oxygen-doped InSb (F-43m) with a dopant concentration of 9.0×10²⁰ atoms/cm³ (6.25% of the antimony replaced), neutral dopant in a periodic supercell, lattice parameters fixed at undoped r2SCAN+rVV10 values, -43m site symmetry
functional: DFT (r2SCAN)
remark: not checked against measurements
average bond length around O: 2.342 Å
O displacement from the substitutional site: 0.00 Å
mean NN distance d_NN of the replaced atom (undoped host): 2.824 Å